DFT results

Task: estimate the DFT-r2SCAN result for Pd4ZrHf2Ge2Si2 in Immm.
Answer: elastic Debye temperature 386.9 K

Q: What does DFT-r2SCAN give for CdAgY in C2/m (remark: doubtful: it relaxed to a cell whose proportions differ from the given one's by over 8%)?
A: The elastic Debye temperature is 176.4 K.

Q: What does DFT-r2SCAN give for OsIn2 in Fddd?
A: The elastic Debye temperature is 268.0 K.

Q: What does MACE-MPA-0 (machine-learned potential) give for Pd4FeV in Cmmm?
A: The elastic Debye temperature is 366.3 K.

Task: estimate the DFT-HSE06 result for Ga2Zn4Y in Cmmm (external pressure of 5 GPa).
Answer: elastic Debye temperature 352.2 K

In the lab, TaC (Fm-3m) shows a Debye temperature of 489 K (calorimetric, computed per mole of metal atoms only, low-temperature specific heat).
Q: What does DFT-HSE06 give for WC-type TaC?
A: The elastic Debye temperature is 482.5 K.

Q: What does r²SCAN+rVV10 give for HgGeTe in P3m1?
A: The elastic Debye temperature is 142.4 K.

Task: estimate the DFT-r2SCAN result for Bi2TiSb in Cmc2_1 (fixed HfBi2Sb cell).
Answer: elastic Debye temperature 181.5 K

Task: estimate the DFT-r2SCAN result for PbWO4 in I41/amd.
Answer: elastic Debye temperature 203.0 K

Q: What does DFT-PBEsol give for SnCd2S3 in Immm?
A: The elastic Debye temperature is 282.4 K.

Q: What does DFT-PBEsol give for K2Se5 in C2/m?
A: The elastic Debye temperature is 183.7 K.

Q: What does DFT-r2SCAN give for Hf4C3Se in Cmmm?
A: The elastic Debye temperature is 460.6 K.

Q: What does DFT-r2SCAN give for RuTiHf2 in P4/mmm?
A: The elastic Debye temperature is 305.2 K.

Task: estimate the DFT-HSE06 result for Al5As4P in I-4.
Answer: elastic Debye temperature 427.9 K

Q: What does MACE-MPA-0 (machine-learned potential) give for CoMgO2 in P4/mmm (remark: not the ground state)?
A: The elastic Debye temperature is 613.1 K.

Q: What does DFT-PBEsol give for LuNa3Cl6 in R-3?
A: The elastic Debye temperature is 206.9 K.

Task: estimate the DFT-PBEsol result for Tl2CdSiS4 in I-42m (on the lattice of Tl2CdGeS4).
Answer: elastic Debye temperature 165.5 K

Task: estimate the DFT-PBEsol result for Bi2S2Se in Immm.
Answer: elastic Debye temperature 153.1 K

Q: What does DFT-PBEsol give for YbSbO4 in I4_1/amd?
A: The elastic Debye temperature is 362.4 K.

Task: estimate the DFT-HSE06 result for HfS in P63/mmc.
Answer: elastic Debye temperature 423.4 K

Q: What does DFT-r2SCAN give for AlPd5 in Pmmn?
A: The elastic Debye temperature is 272.6 K.

Q: What does DFT-HSE06 give for IrCo2Mn3Si6 in C2/m?
A: The elastic Debye temperature is 487.1 K.

Task: estimate the DFT-PBEsol result for PdY in Pnma.
Answer: elastic Debye temperature 240.6 K

Task: estimate the DFT-r2SCAN result for TlVF6 in R-3.
Answer: elastic Debye temperature 136.7 K

Task: estimate the N12 result for AlIn3As2Sb2 in Pmm2.
Answer: elastic Debye temperature 238.5 K

Task: estimate the DFT-PBEsol result for HgLiRbTe2 in I-4m2.
Answer: elastic Debye temperature 140.1 K

Q: What does DFT-r2SCAN give for Sr2LaInTe4 in P2/m?
A: The elastic Debye temperature is 192.0 K.

Task: estimate the DFT-PBEsol result for AlPt2Ti in P4/mmm.
Answer: elastic Debye temperature 338.1 K

Q: What does DFT-r2SCAN give for In2Sr in P6/mmm (remark: doubtful: it relaxed to a cell whose proportions differ from the given one's by over 8%)?
A: The elastic Debye temperature is 183.1 K.

Q: What does DFT-PBEsol give for RuZr6S in P-1?
A: The elastic Debye temperature is 313.6 K.

Q: What does DFT-PBEsol give for Fe2GaSi in P4/mmm?
A: The elastic Debye temperature is 583.7 K.

Task: estimate the DFT-PBEsol result for Cd3MgSr2 in Cm.
Answer: elastic Debye temperature 181.6 K